Task: estimate the B3LYP-D4/C-PCM result for the aqueous oxidation of the In-Sb bond of InCl2(H2O)-SbH2 (a cluster model of InSb) by H2O2 (3 further explicit waters, etchant at 1 mol/L, multistep oxidation) (remark: this method missed its lab check; B3LYP-D4 and ωB97M-V disagree, so the saddle may be misplaced; the metal has fewer neighbors than in many solids, so may react far more easily than its film; the metal may hold too few waters; ωB97M-V's barriers on metals are below measured ones).
Answer: Gibbs free energy increase at 25 °C between the two points that define the ωB97M-V barrier 81.6 kJ/mol

Task: estimate the B3LYP-D4/C-PCM result for the aqueous cleavage of the Si-N bond of Si(NH2)3-NH2 (a cluster model of silicon nitride) by NH2OH (by its O) (associative pathway, 3 additional explicit waters, etchant concentration 1 mol/L) (remark: this method missed its lab check; ωB97M-V's Si-N barriers are far below those from measured etch rates).
Answer: Gibbs free energy increase at 25 °C between the two points that define the ωB97M-V barrier 65.6 kJ/mol

Task: estimate the B3LYP-D4/C-PCM result for the breaking of the Si-N bond in a cluster model of SiCN, Si(OH)$_{3}$-NHCH$_{3}$, on reaction with HF$_{2}$⁻ in the aqueous phase (associative pathway, 3 additional explicit waters, etchant concentration 1 mol/L) (remark: this method missed its lab check; ωB97M-V's Si-N barriers are far below those from measured etch rates).
Answer: Gibbs free energy increase at 25 °C between the two points that define the ωB97M-V barrier 38.4 kJ/mol

Task: estimate the B3LYP-D4/C-PCM result for the HF-mediated hydrolysis of the Si–F bond on halogen-etched silicon in aqueous media (cluster model: SiH$_{2}$(SiH$_{3}$)–F) (associative pathway, 3 additional explicit waters, etchant concentration 1 mol/L) (remark: this method missed its lab check).
Answer: Gibbs free energy increase at 25 °C between the two points that define the ωB97M-V barrier 68.7 kJ/mol

Task: estimate the B3LYP-D4/C-PCM result for the reaction in which the F⁻ anion, accompanied by the NH$_{4}$⁺ cation, splits the Si–C bond of Si(OH)$_{3}$–CH$_{3}$ (a cluster model of a low-dielectric-constant organosilicate) in water (1 M pre-complexed etchant, +3 explicit H2O, associative route) (remark: this method missed its lab check).
Answer: Gibbs free energy increase at 25 °C between the two points that define the ωB97M-V barrier 189.1 kJ/mol

Q: What does B3LYP-D4/C-PCM give for the cleavage of the Ge-H bond in Ge(GeH$_{3}$)(OH)$_{2}$-H (Ge cluster model) by aqueous HF$_{2}$⁻ (associative pathway, 3 additional explicit waters, etchant concentration 1 mol/L) (remark: this method missed its lab check; ωB97M-V's barriers for Ge and SiGe are far above those from measured etch rates)?
A: The Gibbs free energy increase at 25 °C between the two points that define the ωB97M-V barrier is 122.0 kJ/mol.

Task: estimate the B3LYP-D4/C-PCM result for the aqueous cleavage of the Si-O bond of SiH3-OSiH3 (a cluster model of hydrogen silsesquioxane) by acid hydrolysis with H3O⁺ (3 further explicit waters, etchant at 1 mol/L, associative path) (remark: this method missed its lab check; probably too high, as the hydronium must stay beside the bond).
Answer: Gibbs free energy increase at 25 °C between the two points that define the ωB97M-V barrier 78.8 kJ/mol

Task: estimate the B3LYP-D4/C-PCM result for the aqueous cleavage of the Ge-Si bond of GeH2(SiH3)-SiH3 (a cluster model of SiGe) by HF (3 further explicit waters, etchant at 1 mol/L, direct path with no adduct) (remark: this method missed its lab check; ωB97M-V's barriers for Ge and SiGe are far above those from measured etch rates).
Answer: Gibbs free energy increase at 25 °C between the two points that define the ωB97M-V barrier 180.8 kJ/mol

Task: estimate the B3LYP-D4/C-PCM result for the aqueous oxidation of the Si-Si bond of Si(SiH3)(OH)F-SiH3 (a cluster model of silicon) by peracetic acid (3 further explicit waters, etchant at 1 mol/L, multistep oxidation) (remark: this method missed its lab check).
Answer: Gibbs free energy increase at 25 °C between the two points that define the ωB97M-V barrier 48.2 kJ/mol

Task: estimate the B3LYP-D4/C-PCM result for the H$_{2}$O$_{2}$-induced oxidation in water of the Ga–As linkage in a Ga(OH)$_{2}$(H$_{2}$O)–AsH$_{2}$ cluster representing GaAs (stepwise oxidation mechanism, 4 additional explicit waters, etchant concentration 1 mol/L) (remark: this method missed its lab check; the metal has fewer neighbors than in many solids, so may react far more easily than its film; the metal may hold too few waters; ωB97M-V's barriers on metals are below measured ones).
Answer: Gibbs free energy increase at 25 °C between the two points that define the ωB97M-V barrier 80.6 kJ/mol

Task: estimate the B3LYP-D4/C-PCM result for the attack of HF$_{2}$⁻, accompanied by NH$_{4}$⁺, that cleaves the In–O bond of In(OH)$_{2}$(H$_{2}$O)-OIn(OH)$_{2}$(H$_{2}$O) (a molecular model of In$_{2}$O$_{3}$) in water (pathway with the new ligand coordinating to the metal first, 3 additional explicit waters, preformed etchant complex at 1 mol/L) (remark: this method missed its lab check; rough, as its top isn't a saddle; the metal has fewer neighbors than in many solids, so may react far more easily than its film; the metal may hold too few waters; ωB97M-V's barriers on metals are below measured ones; forms with a further bridge, which can be much lower, were left out).
Answer: Gibbs free energy increase at 25 °C between the two points that define the ωB97M-V barrier 32.3 kJ/mol

Task: estimate the B3LYP-D4/C-PCM result for Ge–O bond cleavage in Ge(OH)$_{3}$-OGe(OH)$_{3}$ (a cluster model of GeO$_{2}$) by HBr in aqueous solution (1 M pre-complexed etchant, +3 explicit H2O, associative route) (remark: this method missed its lab check).
Answer: Gibbs free energy increase at 25 °C between the two points that define the ωB97M-V barrier 26.7 kJ/mol

Task: estimate the B3LYP-D4/C-PCM result for Si–N bond cleavage in Si(CH$_{3}$)$_{2}$(NH$_{2}$)-NHSiH$_{3}$ (a cluster model of SiCN) by HF in aqueous solution (associative pathway, 3 additional explicit waters, etchant concentration 1 mol/L) (remark: this method missed its lab check; probably overstates the barrier, as another protonated group would leave first; ωB97M-V's Si-N barriers are far below those from measured etch rates).
Answer: Gibbs free energy increase at 25 °C between the two points that define the ωB97M-V barrier 52.5 kJ/mol

Q: What does B3LYP-D4/C-PCM give for aqueous Si–O hydrolysis (cluster: Si(OH)$_{3}$-OSi(OH)$_{3}$, model for: SiO$_{2}$, reagent: H2O, assisting species: H$_{3}$PO$_{4}$) (associative pathway, 3 additional explicit waters, etchant concentration 1 mol/L) (remark: this method missed its lab check; a lower path may exist)?
A: The Gibbs free energy increase at 25 °C between the two points that define the ωB97M-V barrier is 88.3 kJ/mol.

Q: What does B3LYP-D4/C-PCM give for H$_{3}$O⁺-assisted Ge–O cleavage by aqueous HF in GeF$_{3}$-OSiH$_{3}$ (a cluster model of oxidized SiGe) (1 M pre-complexed etchant, +3 explicit H2O, associative route) (remark: this method missed its lab check; rough, as its top isn't a saddle)?
A: The Gibbs free energy increase at 25 °C between the two points that define the ωB97M-V barrier is 33.5 kJ/mol.

Q: What does B3LYP-D4/C-PCM give for the Al-O bond-breaking step in wet etching of Al$_{2}$O$_{3}$ (modeled by the AlF$_{2}$(H$_{2}$O)-OAl(OH)$_{2}$(H$_{2}$O) cluster) by liquid water (+3 explicit H2O, pure H2O, hydrolysis) (remark: this method missed its lab check; the metal has fewer neighbors than in many solids, so may react far more easily than its film; the metal may hold too few waters; ωB97M-V's barriers on metals are below measured ones; forms with a further bridge, which can be much lower, were left out)?
A: The Gibbs free energy increase at 25 °C between the two points that define the ωB97M-V barrier is 48.8 kJ/mol.

Q: What does B3LYP-D4/C-PCM give for Si–N bond cleavage by OH⁻ at Si(NH$_{2}$)$_{2}$-NH in the Si(NH$_{2}$)$_{2}$NH(SiH$_{2}$NH)$_{2}$ ring (silicon nitride cluster model) in aqueous solution (associative pathway, 3 additional explicit waters, etchant concentration 1 mol/L) (remark: this method missed its lab check; ωB97M-V's Si-N barriers are far below those from measured etch rates)?
A: The Gibbs free energy increase at 25 °C between the two points that define the ωB97M-V barrier is 76.2 kJ/mol.

Task: estimate the B3LYP-D4/C-PCM result for the attack of HF$_{2}$⁻, accompanied by NH$_{4}$⁺, that cleaves the Ge–Si bond of GeH$_{2}$(SiH$_{3}$)-SiH$_{3}$ (a molecular model of SiGe) in water (direct reaction with 1 M pre-associated etchant without forming an adduct, 3 extra explicit solvent waters) (remark: this method missed its lab check; ωB97M-V's barriers for Ge and SiGe are far above those from measured etch rates).
Answer: Gibbs free energy increase at 25 °C between the two points that define the ωB97M-V barrier 175.1 kJ/mol

Q: What does B3LYP-D4/C-PCM give for Si-Br scission by HF$_{2}$⁻ (aq., SiH$_{2}$(SiH$_{3}$)-Br cluster for post-halogen-etch Si) (associative pathway, 3 additional explicit waters, etchant concentration 1 mol/L) (remark: this method missed its lab check; rough, as its top isn't a saddle)?
A: The Gibbs free energy increase at 25 °C between the two points that define the ωB97M-V barrier is 37.5 kJ/mol.

Task: estimate the B3LYP-D4/C-PCM result for the oxidative attack of H$_{2}$O$_{2}$ together with NH$_{3}$ on the Si–Si bond of the silicon model cluster Si(OH)$_{3}$-SiH$_{3}$ in water (3 additional explicit water molecules, 1 M preassociated etchant, stepwise oxidation) (remark: this method missed its lab check).
Answer: Gibbs free energy increase at 25 °C between the two points that define the ωB97M-V barrier 45.9 kJ/mol

Task: estimate the B3LYP-D4/C-PCM result for Ge–Si bond cleavage in Ge(SiH$_{3}$)$_{2}$F-SiH$_{3}$ (a cluster model of SiGe) by F⁻ in aqueous solution (direct mechanism with no adduct intermediate, 3 additional explicit waters, etchant concentration 1 mol/L) (remark: this method missed its lab check; ωB97M-V's barriers for Ge and SiGe are far above those from measured etch rates).
Answer: Gibbs free energy increase at 25 °C between the two points that define the ωB97M-V barrier 161.9 kJ/mol

Q: What does B3LYP-D4/C-PCM give for the aqueous cleavage of the Si-O bond of Si(OH)3-OSi(OH)3 (a cluster model of SiO2) by water (helped by F⁻) (3 further explicit waters, etchant at 1 mol/L, associative path) (remark: this method missed its lab check)?
A: The Gibbs free energy increase at 25 °C between the two points that define the ωB97M-V barrier is 86.2 kJ/mol.

Q: What does B3LYP-D4/C-PCM give for the Si-Si bond oxidation step with HO$_{2}$⁻(aq) for SiHF-Si on a (100)-like edge of a ten-atom cage cluster cut from bulk Si and terminated with H (stepwise oxidation mechanism, 3 additional explicit waters, etchant concentration 1 mol/L) (remark: this method missed its lab check)?
A: The Gibbs free energy increase at 25 °C between the two points that define the ωB97M-V barrier is 17.4 kJ/mol.

Task: estimate the B3LYP-D4/C-PCM result for the Ge(GeH$_{3}$)$_{2}$F-GeH$_{3}$ + F⁻ reaction in water (Ge-Ge cleavage, Ge cluster model) (associative pathway, 3 additional explicit waters, etchant concentration 1 mol/L) (remark: this method missed its lab check; ωB97M-V's barriers for Ge and SiGe are far above those from measured etch rates).
Answer: Gibbs free energy increase at 25 °C between the two points that define the ωB97M-V barrier 144.4 kJ/mol